According to DFT (r2SCAN), the (001) face of B1 Ba1 Bi1 S4 (No. 12) has an E_surf of 0.16 J/m^2.
At the DFT (PBEsol) level, the (20-21) face of Ir2 Sn3 (No. 194) shows an E_surf of 1.23 J/m^2.
At the r²SCAN+rVV10 level, the (100) face of N4 Sc5 Zr1 (No. 12) shows an E_surf of 1.41 J/m^2.
At the DFT (r2SCAN) level, the (21-31) face of Co3 Zr7 (No. 186) (spin-paired calculation) shows an E_surf of 1.88 J/m^2.
According to DFT (r2SCAN), the (211) face of Co (No. 225) has an E_surf of 2.69 J/m^2. Measurements on Co (Fm-3m) find a mean surface energy of 1.95 J/m² (solid at melting point).
At the DFT (r2SCAN) level, the (012) face of Co1 Nb1 Si1 (No. 62) (spin-paired calculation) shows an E_surf of 2.92 J/m^2.
At the DFT (r2SCAN) level, the (10-1) surface of MoGeAs (C2/m) shows an E_surf of 1.21 J/m^2.
According to r²SCAN+U, the (010) face of M'-LuTaO4 has an E_surf of 0.80 J/m^2.
According to r²SCAN+rVV10, the (010) surface of Sc4Sb3S (Cmmm) has an E_surf of 0.72 J/m^2.
According to DFT (r2SCAN), the (110) face of Ca2 O4 Sn1 (No. 61) has an E_surf of 1.24 J/m^2.
According to DFT (r2SCAN), the (211) face of tetragonal BaTiO3 has an E_surf of 1.02 J/m^2.
According to DFT (r2SCAN), the (01-12) face of Al4 Ga2 O9 (No. 165) has an E_surf of 1.79 J/m^2.